First-principles data

BN (boron nitride) in F$\bar{4}$3m, B vacancy paired with a Fe substitutional on B ($\mathrm{V_{B}}$–$\mathrm{Fe_{B}}$), in the lowest-energy configuration along its migration path
functional: HSE06 hybrid DFT
remark: not checked against measurements
lowest principal value of the elastic dipole tensor for q = -3, E$_{F}$ = E$_{VBM}$ (positive = expansive): 14.7 eV
intermediate principal component of the defect elastic dipole in charge state -3, Fermi energy at the valence-band maximum, positive for a defect that expands the host: 28.8 eV
largest elastic dipole eigenvalue at charge -3, Fermi energy at the valence-band maximum (positive if the lattice expands): 34.3 eV

a CuInP2S6-type monolayer of CuInP2Se6, at -4% biaxial strain, in a form with no polar shift, on the polar form's lattice
functional: r2SCAN+rVV10
remark: not checked against measurements; it has no polar well
energy difference from the polar phase: -0.1 meV per 10-atom cell